Calculated properties

Crystal & Symmetry & Case & Method & Remark & Result \\
\hline
Zn18IrW17N36 & P1 & - & r2SCAN & - & shear modulus 110 GPa; Young's modulus 292 GPa \\
MgSnTeO6 & P-31c & (0001) surface & r2SCAN & may be polar & surface energy 1.89 J/m² \\
CsPaO3 & Pm-3m & - & r2SCAN & - & density 7.87 g/cm³; energy above competing phases 5 meV/atom; cohesive energy 6.41 eV/atom \\
triclinic CaSrNaSi₄O₁₀F & No. 2 & site: Sr & an estimate of Ce³⁺'s light (r2SCAN+U ΔSCF and a learned potential's force constants) & - & estimated Stokes shift of Ce³⁺ 0.25 eV; estimated width of each of Ce³⁺'s two emission bands at 300 K 206 meV \\
Sc$_5$Hf$_5$Si$_6$ & Amm2 & - & r2SCAN & - & elongation of the equilibrium shape 1.03; flatness of the equilibrium shape 1.08; mean surface energy of the equilibrium shape 1.78 J/m²; formation energy of a 5 nm particle -0.497 eV per atom; sphericity of the equilibrium shape 0.95 \\
BaCuSn2 & Cmcm & (110) surface & RPBE & - & adsorption energy of H by RPBE 0.03 eV \\
Zr$_2$CuGe$_2$ & C2/m & (31$\bar{1}$) slab & r2SCAN & - & surface energy 1.65 J/m² \\
Ni$_2$SiO$_4$ spinel & - & neutral vacancy on the oxygen sublattice, oxygen-rich environment & r2SCAN & - & defect formation energy 5.40 eV \\
Hf$_{15}$SnO$_{32}$ & Im$\bar{3}$m & - & G0W0 with spin-orbit coupling & - & calculated band gap 4.58 eV \\
LiNbO3-type PbZnO$_3$ & R3c & (11$\bar{2}$0) slab & r2SCAN+rVV10 & - & ionization potential 6.90 eV \\
TaSb & P2$_1$3 & - & r2SCAN & - & energy of formation 0.02 eV per atom \\
Ba3SrO4 & Pm-3m & - & r2SCAN & - & net moment 0.00 μB per atom \\
CaAg$_6$Si$_2$ & P4/mmm & - & r2SCAN & - & energy of formation -0.15 eV per atom \\
LaNi$_2$SnSb & P4/nmm & (100) slab, without spin polarization & r2SCAN & - & surface energy 1.06 J/m² \\
EuMg$_2$Ag & Cmcm & - & r2SCAN & - & energy of formation -0.22 eV per atom \\
CuHf$_6$N$_4$ & Cmcm & - & r2SCAN & - & elongation of the equilibrium shape 1.12; flatness of the equilibrium shape 1.039; share of the equilibrium shape on its main form of face 49 %; mean surface energy of the equilibrium shape 2.00 J/m²; formation energy of a 5 nm particle -1.243 eV per atom; sphericity of the equilibrium shape 0.89 \\
Sr$_2$Cu$_3$O$_5$ & Cmmm & - & r2SCAN+U & - & volume 13.2 Å³ per atom \\
TmMgIn & P$\bar{6}$2m & - & r2SCAN & - & shear modulus 47 GPa; Young's modulus 111 GPa \\
Th$_2$Cu$_2$Sn & P4/mbm & (111) slab & r2SCAN & - & work function 3.34 eV \\
Zn$_2$AlO$_2$N & Cc & - & TASK & - & calculated excess of the least direct gap over the band gap in TASK 0.00 eV \\
Ga$_2$GeI$_8$ & C2/m & (100) slab & r2SCAN+rVV10 & - & surface energy 0.14 J/m² \\
BiIn2O5 & C2/c & - & r2SCAN & - & elongation of the equilibrium shape 1.13; flatness of the equilibrium shape 1.031; share of the equilibrium shape on its main form of face 34 %; mean surface energy of the equilibrium shape 0.73 J/m²; formation energy of a 5 nm particle -1.381 eV per atom; sphericity of the equilibrium shape 0.92 \\
MgHgZn2Se4 & I-4 & - & r2SCAN+rVV10 & - & density 5.62 g/cm³; energy above competing phases 21 meV/atom; cohesive energy 2.90 eV/atom \\
TiGeO$_4$ & Cmmm & (100) slab & r2SCAN+rVV10 & - & surface energy 1.05 J/m² \\